Compound & System & Functional & Remark & Result \\
\hline
amorphous In-Ga-Zn-O (In:Ga:Zn = 3:2:1) & Ga atom (bonded to 4 O; 3.87 Å from the defect) at interstitial H (charge -1; as a hydroxyl; nearest metals Ga at 2.4 Å, In at 2.5 Å, In at 2.8 Å, In at 3.0 Å and In at 3.6 Å) & DFT-r2SCAN & not checked against measurements; a learned potential made the glass; it may ionize in a larger cell; metals trap two of the electrons, and in HSE06 such forms are almost never as stable as charge +1; without the cell's charged background, about 0.2 eV higher per unit of positive charge; with the core hole its sign may differ & ΔEB(Ga 1s, initial state) with respect to the pristine-film Ga average 0.05 eV; defect-induced initial-state shift in the Ga 1s binding energy of the same atom 0.10 eV \\
Mg substituting for one Ru atom 0.8 Å beneath the stepped Ru(10-15) surface & - & rev-vdW-DF2 & this method missed its lab check on pure metals & substitution energy of Mg for Ru relative to bulk Mg and bulk Ru -0.92 eV; energy of the impurity at this site relative to the same kind of site 3.9 Å deep (negative means more stable here) -1.39 eV \\